Simulation summary

According to r2SCAN molecular dynamics, one impact of a neutral 25 eV Xe atom on Br-passivated 2×1 Si(100) surface with each dimer atom capped by a single Br (at normal incidence onto a 0 K slab, aimed 0.1 Å from the highest Si, flight line 0.77 Å from Br (height 2.1 Å above the top) and 0.10 Å from Si (at the top)) (remark: one trajectory, not a mean) has a maximum depth d_max of Xe below the topmost host atom (negative above it) of -1.52 Å, a distance of closest approach between the projectile and any Br atom of 2.03 Å, a distance of closest approach between the projectile and any Si atom of 2.71 Å, an energy of the most energetic Si recoil in the target of 1.50 eV and an energy of the most energetic Br recoil in the target of 15.56 eV.